Calculations on Cu<sub>2</sub>AlO<sub>2</sub>(BO<sub>3</sub>) (space group #14) with hybrid DFT (HSE06) yield a largest site-resolved magnetic moment of 0.75 Bohr magnetons, a saturation magnetization of 0.00 T and an energy of the lowest non-ferromagnetic order relative to the ferromagnetic state of -3 meV per magnetic atom.

With r2SCAN+U, we obtain for Ca<sub>4</sub>Ni<sub>11</sub>FeO<sub>16</sub> (space group #166) (remark: the magnetic order is undecided) a largest site-resolved magnetic moment of 3.46 Bohr magnetons, a saturation magnetization of 0.21 T and an energy of the lowest non-ferromagnetic order relative to the ferromagnetic state of -61 meV per magnetic atom.

Calculations on Al<sub>24</sub>SnGe<sub>4</sub>TcO<sub>48</sub> (space group #5) with DFT (r2SCAN) (remark: the magnetic order is undecided) yield a largest site-resolved magnetic moment of 1.71 Bohr magnetons, a saturation magnetization of 0.04 T and an energy of the lowest non-ferromagnetic order relative to the ferromagnetic state of 0.0 meV per magnetic atom.

With r2SCAN+U+rVV10, we obtain for CsCu<sub>3</sub>O<sub>4</sub> (space group #123) a largest site-resolved magnetic moment of 0.62 Bohr magnetons, a saturation magnetization of 0.00 T and an energy of the lowest non-ferromagnetic order relative to the ferromagnetic state of -191 meV per magnetic atom.